Simulation summary

- Si(100)-(2×1) with two H atoms per dimer, one at each end, surface Si atom (bonded to 2 Si, and to 2 F of the adsorbate; level with the adsorbate-free surface's top heavy atom) beside reacted F2 (split into 2 × F (on Si)), coverage 0.85 per nm²: r2SCAN+rVV10 (remark: other products may be lower) bond length Si-Si 2.34 Å, shortest bond length Si-F (to the adsorbate) 1.60 Å, longest bond length Si-F (to the adsorbate) 1.61 Å